Task: estimate the PBEsol+DMFT result for a Hg atom occupying an Ag lattice site in cubic sodium silver titanium telluride NaAg3TiTe4 [P-43m, cubic] (site fraction 1/12).
Answer: largest lasting moment of a d shell in the paramagnet 0.464 μB and largest instantaneous moment of a d shell 1.599 μB

Task: estimate the PBEsol+DMFT result for trigonal KGeVCl6 [P312, trigonal].
Answer: largest lasting moment of a d shell in the paramagnet 2.024 μB and largest instantaneous moment of a d shell 2.234 μB

Q: What does PBEsol+DMFT give for Ti2Ir2Co2ZnGa [P-4m2]?
A: The largest lasting moment of a d shell in the paramagnet is 0.466 μB and the largest instantaneous moment of a d shell is 1.562 μB.

Q: What does PBEsol+DMFT give for a Pd atom occupying an Al lattice site in chalcopyrite AgAlS2 (site fraction 1/8)?
A: The largest lasting moment of a d shell in the paramagnet is 0.278 μB and the largest instantaneous moment of a d shell is 0.861 μB.

Q: What does PBEsol+DMFT give for pyrochlore Y2V2O7?
A: The largest lasting moment of a d shell in the paramagnet is 0.985 μB and the largest instantaneous moment of a d shell is 1.522 μB.

Task: estimate the PBEsol+DMFT result for tetragonal yttrium manganese nickel silicide Y2Mn3NiSi4 [P-4m2, tetragonal].
Answer: largest lasting moment of a d shell in the paramagnet 2.488 μB and largest instantaneous moment of a d shell 2.924 μB

Task: estimate the PBEsol+DMFT result for a Cd atom occupying an Au lattice site (next to 4 Al, 1 Au and 5 Mn) in tetragonal Mn2Au3Al intermetallic [P4mm, tetragonal] (site fraction 1/12).
Answer: largest lasting moment of a d shell in the paramagnet 3.840 μB and largest instantaneous moment of a d shell 3.924 μB

Task: estimate the PBEsol+DMFT result for Mo substituting for Cr in CrRhAs [P31m] (1 in 9) (remark: not the ground state).
Answer: largest lasting moment of a d shell in the paramagnet 3.940 μB and largest instantaneous moment of a d shell 4.092 μB

Task: estimate the PBEsol+DMFT result for a Ca atom occupying a vanadium lattice site in A15 V3Pd (doped with 16.7% calcium).
Answer: largest lasting moment of a d shell in the paramagnet 1.636 μB and largest instantaneous moment of a d shell 2.532 μB

Task: estimate the PBEsol+DMFT result for a (010)-oriented surface of monoclinic scandium iron carbide Sc2FeC2 [C2/m, monoclinic] (9.2 Å thick layer).
Answer: largest lasting moment of a d shell in the paramagnet 0.843 μB, largest instantaneous moment of a d shell 1.921 μB and mass enhancement of the quasiparticles 1.777

Q: What does PBEsol+DMFT give for a nanosheet of monoclinic ordered NiSe1.5S0.5 [C2/m, monoclinic] (1L)?
A: The largest lasting moment of a d shell in the paramagnet is 0.049 μB, the largest instantaneous moment of a d shell is 1.105 μB and the mass enhancement of the quasiparticles is 1.090.

Q: What does PBEsol+DMFT give for a (11-20)-oriented surface of hexagonal cobalt nickel indium antimonide CoNi2InSb [P-6m2, hexagonal] (6.2 Å thick layer)?
A: The largest lasting moment of a d shell in the paramagnet is 0.603 μB, the largest instantaneous moment of a d shell is 1.468 μB and the mass enhancement of the quasiparticles is 1.732.

Q: What does PBEsol+DMFT give for the (101) surface of MoCu [P4/mmm] (8.7 Å film)?
A: The largest lasting moment of a d shell in the paramagnet is 0.161 μB, the largest instantaneous moment of a d shell is 1.832 μB and the mass enhancement of the quasiparticles is 1.121.

Task: estimate the PBEsol+DMFT result for a Hg atom occupying a Ga lattice site in L12 Fe3Ga [Pm-3m, cubic] (doped with 12.5% mercury).
Answer: largest lasting moment of a d shell in the paramagnet 1.848 μB and largest instantaneous moment of a d shell 2.360 μB

Task: estimate the PBEsol+DMFT result for L12 MnPd3 [Pm-3m, cubic].
Answer: largest lasting moment of a d shell in the paramagnet 4.054 μB and largest instantaneous moment of a d shell 4.141 μB

Q: What does PBEsol+DMFT give for an O atom occupying a N lattice site (site 3 of 6) in tetragonal Ta3Nb4CN6 [I4mm, tetragonal] (doped with 16.7% oxygen)?
A: The largest lasting moment of a d shell in the paramagnet is 0.098 μB and the largest instantaneous moment of a d shell is 1.604 μB.

Task: estimate the PBEsol+DMFT result for tetragonal MnIr8 intermetallic [I4/mmm, tetragonal].
Answer: largest lasting moment of a d shell in the paramagnet 1.295 μB and largest instantaneous moment of a d shell 2.456 μB

Task: estimate the PBEsol+DMFT result for the neutral He interstitial in cubic ScHfIrCo intermetallic [F-43m, cubic] (32-site supercell).
Answer: largest lasting moment of a d shell in the paramagnet 0.692 μB and largest instantaneous moment of a d shell 1.528 μB

Task: estimate the PBEsol+DMFT result for a (110)-oriented surface of tetragonal MgCo5Ga4 intermetallic [P4/mmm, tetragonal] (4.1 Å thick layer).
Answer: largest lasting moment of a d shell in the paramagnet 0.899 μB, largest instantaneous moment of a d shell 1.566 μB and mass enhancement of the quasiparticles 2.485

Q: What does PBEsol+DMFT give for a neutral C monovacancy in rhombohedral Ti3Cr2C2N3 [R-3m, rhombohedral] (40-site supercell)?
A: The largest lasting moment of a d shell in the paramagnet is 2.025 μB and the largest instantaneous moment of a d shell is 2.596 μB.

Q: What does PBEsol+DMFT give for Co3NiCu4 [Fmm2]?
A: The largest lasting moment of a d shell in the paramagnet is 1.237 μB, the largest instantaneous moment of a d shell is 1.703 μB and the mass enhancement of the quasiparticles is 3.260.

Q: What does PBEsol+DMFT give for tetragonal Co2Ni intermetallic [I4/mmm, tetragonal]?
A: The largest lasting moment of a d shell in the paramagnet is 0.825 μB, the largest instantaneous moment of a d shell is 1.626 μB and the mass enhancement of the quasiparticles is 2.237.

Task: estimate the PBEsol+DMFT result for VNi8 [I4/mmm].
Answer: largest lasting moment of a d shell in the paramagnet 0.175 μB, largest instantaneous moment of a d shell 1.886 μB and mass enhancement of the quasiparticles 1.777

Task: estimate the PBEsol+DMFT result for tetragonal NiTeO [P4/nmm, tetragonal].
Answer: largest lasting moment of a d shell in the paramagnet 1.638 μB and largest instantaneous moment of a d shell 1.787 μB